crystal & space group & case & theory & result & observed \\
\hline
Ga$_2$SiSe$_5$ & C222$_1$, #20 & - & r2SCAN+rVV10 & density 4.74 g cm⁻³; formation energy with respect to competing phases 53 meV/atom; cohesive energy of the solid 3.61 eV/atom & - \\
LiTiTa3N5 & C2/m & - & DFT-r2SCAN & density 10.98 g cm⁻³; cohesive energy of the solid 6.81 eV/atom; DOS at the Fermi level 0.153 per eV per atom & - \\
Sb$_6$As$_8$Te$_{21}$ & P31c, #159 & non-spin-polarized & r2SCAN+rVV10 & density 6.00 g cm⁻³; cohesive energy of the solid 2.71 eV/atom & - \\
Bi$_3$Ba$_7$NaTe$_3$ & R3, #146 & - & r2SCAN+rVV10 & density 5.75 g cm⁻³; formation energy with respect to competing phases 51 meV/atom; cohesive energy of the solid 3.78 eV/atom & - \\
Sn$_2$Ir$_3$Sc & P6/mmm, #191 & - & DFT-r2SCAN & density 12.12 g cm⁻³; formation energy with respect to competing phases 155 meV/atom; cohesive energy of the solid 5.76 eV/atom; DOS at the Fermi level 0.35 per eV per atom & - \\
TiMoAl2Si2 & Amm2 & - & DFT-r2SCAN & density 4.83 g cm⁻³; formation energy with respect to competing phases 118 meV/atom; cohesive energy of the solid 4.87 eV/atom; DOS at the Fermi level 0.25 per eV per atom & - \\
Pt$_6$Ir$_2$Mo & P$\bar{3}$1m, #162 & - & DFT-r2SCAN & density 20.28 g cm⁻³; formation energy with respect to competing phases 68 meV/atom; cohesive energy of the solid 6.11 eV/atom; DOS at the Fermi level 1.09 per eV per atom & - \\
Ca$_2$Li$_{10}$O$_7$ & P$\bar{3}$m1, #164 & - & DFT-r2SCAN & density 2.47 g cm⁻³; cohesive energy of the solid 4.33 eV/atom & - \\
WC & Fm$\bar{3}$m, #225 & non-spin-polarized & DFT-r2SCAN & density 15.64 g cm⁻³; cohesive energy of the solid 7.48 eV/atom; DOS at the Fermi level 0.498 per eV per atom & WC (P-6m2): cohesive energy 376 kcal/mol, or 8.15 eV per atom; WC (hexagonal, P-6m2): density 15.8 g/cm³ (X-ray density) \\
Th2CH2 & P-3m1 & - & DFT-PBEsol & density 10.30 g cm⁻³; formation energy with respect to competing phases -82 meV/atom; DOS at the Fermi level 0.23 per eV per atom & - \\
Nb$_3$TeBrCl$_6$ & P3m1, #156 & - & r2SCAN+rVV10 & density 4.20 g cm⁻³; formation energy with respect to competing phases 7 meV/atom; cohesive energy of the solid 4.40 eV/atom & - \\
Mn2Fe7Si3 & Cmcm & - & DFT-r2SCAN & density 6.91 g cm⁻³; formation energy with respect to competing phases 84 meV/atom; cohesive energy of the solid 4.60 eV/atom; DOS at the Fermi level 0.50 per eV per atom & - \\
PdScLu & I4$_1$22, #98 & - & DFT-r2SCAN & density 8.49 g cm⁻³; formation energy with respect to competing phases 10 meV/atom; cohesive energy of the solid 4.81 eV/atom; DOS at the Fermi level 0.59 per eV per atom & - \\
AlPtCoMn & P4/nmm, #129 & - & DFT-r2SCAN & density 10.68 g cm⁻³; cohesive energy of the solid 4.99 eV/atom; DOS at the Fermi level 0.225 per eV per atom & - \\
Hf3SbN3 & C2/m & - & DFT-r2SCAN & density 10.00 g cm⁻³; formation energy with respect to competing phases 89 meV/atom; cohesive energy of the solid 6.70 eV/atom; DOS at the Fermi level 0.18 per eV per atom & - \\
Ti3AlB4 & P63/mmc & - & DFT-r2SCAN & density 4.15 g cm⁻³; formation energy with respect to competing phases 12 meV/atom; cohesive energy of the solid 6.24 eV/atom; DOS at the Fermi level 0.29 per eV per atom & - \\
Au$_3$PtK$_2$ & R$\bar{3}$m, #166 & - & DFT-r2SCAN & density 11.09 g cm⁻³; formation energy with respect to competing phases -2 meV/atom; cohesive energy of the solid 3.27 eV/atom; DOS at the Fermi level 0.24 per eV per atom & - \\
KSrTiTaN4 & P4/nmm & - & DFT-r2SCAN & density 5.47 g cm⁻³; formation energy with respect to competing phases 91 meV/atom; cohesive energy of the solid 5.58 eV/atom; DOS at the Fermi level 0.13 per eV per atom & - \\
TiSi$_2$O$_6$ & Pbcn, #60 & - & DFT-r2SCAN & density 3.22 g cm⁻³; formation energy with respect to competing phases 35 meV/atom; cohesive energy of the solid 6.52 eV/atom & - \\
Mg8ZrHg7 & Pmm2 & - & DFT-r2SCAN & density 8.50 g cm⁻³; formation energy with respect to competing phases 32 meV/atom; cohesive energy of the solid 1.62 eV/atom; DOS at the Fermi level 0.33 per eV per atom & - \\
Sn$_2$Hf$_4$N$_3$ & C2/m, #12 & - & DFT-r2SCAN & density 11.78 g cm⁻³; cohesive energy of the solid 6.43 eV/atom; DOS at the Fermi level 0.265 per eV per atom & - \\
OsWSi & F$\bar{4}$3m, #216 & - & DFT-r2SCAN & density 13.42 g cm⁻³; formation energy with respect to competing phases 72 meV/atom; cohesive energy of the solid 7.10 eV/atom; DOS at the Fermi level 0.07 per eV per atom & - \\
CuPd$_3$RhSc$_4$Lu & P4/nmm, #129 & - & DFT-r2SCAN & density 7.77 g cm⁻³; formation energy with respect to competing phases 41 meV/atom; cohesive energy of the solid 4.99 eV/atom; DOS at the Fermi level 0.65 per eV per atom & - \\
PdHgF$_6$ & R$\bar{3}$, #148 & - & r2SCAN+rVV10 & density 6.54 g cm⁻³; formation energy with respect to competing phases -40 meV/atom; cohesive energy of the solid 2.88 eV/atom & - \\
MoGd$_2$O$_6$ & I4$_1$/acd, #142 & - & DFT-r2SCAN & density 7.00 g cm⁻³; formation energy with respect to competing phases 9 meV/atom; cohesive energy of the solid 6.55 eV/atom & - \\
ScLuC & R3, #146 & - & DFT-r2SCAN & density 6.74 g cm⁻³; formation energy with respect to competing phases 56 meV/atom; cohesive energy of the solid 5.80 eV/atom; DOS at the Fermi level 0.40 per eV per atom & - \\
BeF$_2$ & Cmcm, #63 & - & r2SCAN+rVV10 & density 1.45 g cm⁻³; formation energy with respect to competing phases 35 meV/atom; cohesive energy of the solid 5.38 eV/atom & BeF2 (amorphous): density 1.98 g/cm³; BeF2 (phase not stated): cohesive energy 5.13 eV per atom (heats of formation) \\
Bi$_4$LiNa$_3$Se$_8$ & R$\bar{3}$m, #166 & - & r2SCAN+rVV10 & density 6.21 g cm⁻³; formation energy with respect to competing phases 6 meV/atom; cohesive energy of the solid 3.15 eV/atom & - \\
Ru$_4$YGe$_2$ & P4$_2$/mnm, #136 & - & DFT-r2SCAN & density 9.46 g cm⁻³; formation energy with respect to competing phases 57 meV/atom; cohesive energy of the solid 5.74 eV/atom; DOS at the Fermi level 0.79 per eV per atom & - \\
As$_2$S$_{15}$ & C2/c, #15 & - & r2SCAN+rVV10 & density 2.38 g cm⁻³; formation energy with respect to competing phases 29 meV/atom; cohesive energy of the solid 3.10 eV/atom & - \\
orthorhombic BaNiO2 & Pnma, no. 62 & - & DFT-r2SCAN & density 6.07 g cm⁻³; formation energy with respect to competing phases -77 meV/atom; cohesive energy of the solid 5.15 eV/atom & - \\
olivine-type MnCaGeO$_4$ & - & - & r2SCAN+U & density 4.08 g cm⁻³; formation energy with respect to competing phases -16 meV/atom & - \\